With r2SCAN+D3(BJ)-ATM, we obtain for a (112̄0) slab of ordered LiTa₀.₅Nb₀.₅O₃ in R3̄, #148 (7.7 Å thick layer) a γ_surf of 1.5 J/m^2. With r²SCAN, we obtain for a (111) slab of antifluorite Li₂Se in Fm3̄m, #225 (17.2 Å thick layer) a γ_surf of 0.3 J/m^2. Calculations on a (101̄0) slab of fully lithiated graphite (LiC₆) (3.7 Å thick layer) with GGA-PBEsol yield a γ_surf of 3.9 J/m^2. With revPBE+D3(BJ), we obtain for a (010) slab of BaPI in Cc, #9 (7.6 Å thick layer) (remark: doubtful: it includes the strain energy of another functional's geometry) a γ_surf of -0.2 J/m^2. With PET-OMAD-S+D3(BJ) (machine-learned potential), we obtain for a (112̄0) slab of ordered Mg₀.₂₅Zn₀.₇₅S₀.₅Te₀.₅ in P3m1, #156 (4.2 Å thick layer) a γ_surf of 0.5 J/m^2. With GGA-PBE, we obtain for a (110) slab of NiCo₂Mn in Pmm2, #25 (4.1 Å thick layer) a γ_surf of 2.0 J/m^2. With GGA-PBEsol, we obtain for a (112̄0) slab of Sn₂CuAu in P6̄m2, #187 (10.8 Å thick layer) (remark: doubtful: it includes the strain energy of another functional's geometry) a γ_surf of 1.0 J/m^2. With GGA-PBEsol, we obtain for the (010) surface of PdAuSn8 in C222 (17.3 Å film) a γ_surf of 0.5 J/m^2. Calculations on a (001) slab of rock-salt BaSe in Fm3̄m, #225 (16.4 Å thick layer) with PET-OMat-S (machine-learned potential) yield a γ_surf of 0.3 J/m^2. With rVV10, we obtain for the (10-10) surface of MoC in P63/mmc (7.6 Å film) (remark: doubtful: it includes the strain energy of another functional's geometry) a γ_surf of 2.4 J/m^2. Calculations on a (110) slab of cubic AlN in F4̄3m, #216 (7.8 Å thick layer) with RPBE yield a γ_surf of 2.0 J/m^2. Calculations on a (010) slab of CuBaF₄ in Cmc2₁, #36 (21.4 Å thick layer) with SevenNet-0 (machine-learned potential) yield a γ_surf of 0.3 J/m^2. Calculations on a (112̄0) slab of ordered Al₀.₅In₀.₅N in R3m, #160 (4.9 Å thick layer) with GGA-PBEsol yield a γ_surf of 1.7 J/m^2. In the lab, Sn (I41/amd) shows a mean surface energy of 0.685 J/m² (solid-vapour, at the melting point). Calculations on a (111) slab of fcc Sn (13.7 Å thick layer) with PET-OMAD-S (machine-learned potential) yield a γ_surf of 0.4 J/m^2. With MACE-MPA-0 (machine-learned potential), we obtain for a (100) slab of Al₆Ag in C2/m, #12 (4.3 Å thick layer) a γ_surf of 0.9 J/m^2. With PBE+D3(BJ), we obtain for a (112̄0) slab of Ga₂NAs in R3m, #160 (7.2 Å thick layer) (remark: doubtful: it includes the strain energy of another functional's geometry) a γ_surf of 0.5 J/m^2. With DFT-LDA, we obtain for a (010) slab of GeSi₄C in Cm, #8 (3.6 Å thick layer) (remark: doubtful: it includes the strain energy of another functional's geometry) a γ_surf of 1.1 J/m^2. Calculations on a (112̄0) slab of ordered Ga₀.₅Al₀.₅As₀.₅Sb₀.₅ in R3m, #160 (6.2 Å thick layer) with DFT-LDA yield a γ_surf of 0.8 J/m^2. Calculations on a (110) slab of Heusler Fe₂MnSi (7.8 Å thick layer) with DFT-LDA (remark: doubtful: it includes the strain energy of another functional's geometry) yield a γ_surf of 2.9 J/m^2. Calculations on a (010) slab of ordered NiGe₀.₅Si₀.₅ in Pmc2₁, #26 (5.7 Å thick layer) with PET-OMat-S (machine-learned potential) yield a γ_surf of 1.8 J/m^2. With GGA-PBEsol, we obtain for a (0001) slab of ilmenite NbLiO₃ (9.5 Å thick layer) a γ_surf of 0.3 J/m^2. With r²SCAN, we obtain for a (110) slab of B11 AgTi in P4/nmm, #129 (8.1 Å thick layer) (remark: doubtful: it includes the strain energy of another functional's geometry) a γ_surf of 1.8 J/m^2. Calculations on a (110) slab of chalcopyrite InCuS₂ (3.9 Å thick layer) with PBE+D3 (remark: doubtful: it includes the strain energy of another functional's geometry) yield a γ_surf of 0.6 J/m^2. Calculations on a (010) slab of ordered Li₂Ge₀.₅Si₀.₅S₃ in Cm, #8 (5.9 Å thick layer) with GGA-PBE yield a γ_surf of 0.2 J/m^2. With GGA-PBEsol, we obtain for a (100) slab of ordered PtGe₀.₅Si₀.₅ in Pmma, #51 (9.9 Å thick layer) (remark: doubtful: it includes the strain energy of another functional's geometry) a γ_surf of 0.8 J/m^2. With GGA-PBEsol, we obtain for a (112̄0) slab of CuIr in P6̄m2, #187 (6.6 Å thick layer) a γ_surf of 2.5 J/m^2. Calculations on a (101) slab of HfGeO₄ in I4₁/a, #88 (8.8 Å thick layer) with GGA-PBE (remark: doubtful: it includes the strain energy of another functional's geometry) yield a γ_surf of 1.5 J/m^2. Calculations on a (112̄0) slab of ordered Sn₀.₅Ge₀.₅Te in R3m, #160 (6.4 Å thick layer) with SevenNet-l3i5 (machine-learned potential) yield a γ_surf of 0.3 J/m^2. With PBE+D3(BJ), we obtain for a (112̄0) slab of AlAg in P6̄m2, #187 (5.9 Å thick layer) (remark: doubtful: it includes the strain energy of another functional's geometry) a γ_surf of 1.3 J/m^2. With Stillinger-Weber (force field), we obtain for a (010) slab of Hg₃Se₂Te in Imm2, #44 (20.4 Å thick layer) a γ_surf of 0.5 J/m^2. With r²SCAN, we obtain for the (111) surface of vacancy-ordered double perovskite Rb2TeCl6 in Fm-3m (18.3 Å film) (remark: doubtful: it includes the strain energy of another functional's geometry) a γ_surf of 0.1 J/m^2. Calculations on the (0001) surface of rhombohedral LaOF in R-3m (20.1 Å film) with SevenNet-0 (machine-learned potential) yield a γ_surf of 0.8 J/m^2.